Calculated properties

formula & space group & theory & lowest optical phonon at the zone centre (negative if imaginary) [cm⁻¹] \\
\hline
AlCa$_{3}$N$_{3}$ & P4/mmm, #123 & PET-MAD-S 1.6 (machine-learned potential) & 121.0 \\
S$_{4}$SeZn$_{5}$ & R3m, #160 & Stillinger-Weber (force field) & 46.79 \\